Simulation summary

monoclinic MoO<sub>2</sub> (010) on a cubic HfO<sub>2</sub> (111) substrate, fit 2 by r²SCAN+rVV10 with HSE06 band edges (remark: this method failed a lab check: a barrier's change between two metals on one substrate) -> electron injection barrier 2.25 eV, hole injection barrier 3.18 eV
film of CuS (0001) on Bi<sub>2</sub>Te<sub>2</sub>Se (0001) by r²SCAN+rVV10 -> shortest interatomic distance across the interface 2.71 Å, interfacial dipole energy -0.428 eV
film of Ca<sub>3</sub>SnO (100) on HoN (100) by r²SCAN+rVV10 -> work of separation W<sub>sep</sub> 1.17 J m⁻², shortest interatomic distance across the interface 2.25 Å, interfacial dipole energy -0.594 eV
MnNi5 (space group Cmmm) by r²SCAN -> B<sub>0</sub> 197 GPa